First-principles data

Compound  Symmetry  Case  Theory  Remark  Result
Cr3GaC  Cmcm, no. 63  (1 1 0)-oriented surface, film thickness 5.4 Å  r2SCAN  doubtful  DOS within ~0.2 eV of EF 0.516 states/eV per atom; spin polarization near the Fermi level 8.41 %; largest atomic spin magnetic moment 2.569 Bohr magnetons
Sc5As4Se  I4/m, no. 87  neutral Sc self-interstitial (Sc_i), simulation box of 30 atoms  r2SCAN  -  DOS within ~0.4 eV of EF 0.429 states/eV per atom